First-principles data

## K2PdF3Cl (Amm2)
r²SCAN results
computed energy gap between occupied and unoccupied states: 1.693 eV

## SnGe8C (Cm)
HSE results
electronic DOS in a window of about ±0.4 eV centered on the Fermi energy: 0.064 states/eV per atom

## NbMo15 (Pm-3m), neutral Mo vacancy (site 4 of 4), 32-atom cell, Nb-rich
r²SCAN+D3(BJ)-ATM results
ΔEf: 3.3 eV

## Hf3Nb4C2N5 (P1), P substituting for N (site 3 of 5), 1 in 10
DFT-LDA results
remark: doubtful: the cells may differ in a second way, such as a distortion that only some of them made, so their differences needn't come from the stated change
electronic DOS in a window of about ±0.4 eV centered on the Fermi energy: 0.303 states/eV per atom

## BaZnGa (P-6m2), neutral Zn self-interstitial (Zn_i), 24-atom host supercell, chemical potentials taken from the elemental phases
PET-OMat-S (machine-learned potential) results
ΔEf: 0.4 eV

## Ge3C (R-3m)
GGA-PBEsol results
single-crystal elastic constant C33: 223.0 GPa
single-crystal elastic constant C44: 52.44 GPa
ν_VRH: 0.256
calculated Vickers hardness (empirical relation): 8.161 GPa
aggregate compressional wave velocity VP: 5.445 km s⁻¹
transverse sound velocity vt of the polycrystalline aggregate: 3.119 km s⁻¹

## TaRu, (010) film, about 10 Å thick
GGA-PBEsol results
electronic DOS in a window of about ±0.2 eV centered on the Fermi energy: 0.895 states/eV per atom

## BaCuBi(11-20) surface (P-6m2), slab thickness = 4.6 Å
r²SCAN+SOC results
E_vac − E_VBM: 3.1 eV

## Sr2Ir2Sn(100) surface (C2/c), slab thickness = 9.9 Å
HSE results
work function: 3.0 eV

## HfTaSe (P4/nmm), neutral Se interstitial, 24-atom cell
r²SCAN results
electronic DOS in a window of about ±0.4 eV centered on the Fermi energy: 0.306 states/eV per atom

## Sc4In3N7 (Imm2), neutral H interstitial (H_i), cell size N_atoms = 28
optB88-vdW results
remark: doubtful
total spin moment ms of the cell: 0.032 Bohr magnetons
highest spin magnetic moment among all atomic sites: 0.006 Bohr magnetons

## IrRh2Zn (I-4m2), (100) surface, 5.7 Å film
rev-vdW-DF2 results
electronic DOS in a window of about ±0.2 eV centered on the Fermi energy: 1.175 states/eV per atom

## C15 TiCo2 (Fd-3m), Cu substituting for Ti, 1 in 8
DFT-LDA results
electronic DOS in a window of about ±0.4 eV centered on the Fermi energy: 1.407 states/eV per atom

## AuAg4, (110) film, about 9 Å thick ({210} on the underlying cubic axes), with Pd for the outermost Ag
BEEF-vdW results
remark: doubtful
electronic DOS in a window of about ±0.2 eV centered on the Fermi energy: 0.338 states/eV per atom

## Ba4AsBr5 (Immm)
r²SCAN results
electron effective mass: 0.50 m0

## ilmenite-type CdSnO3, Rh replacing Sn (RhSn), 1 out of 8
GGA-PBEsol results
energy of substitution: 3.4 eV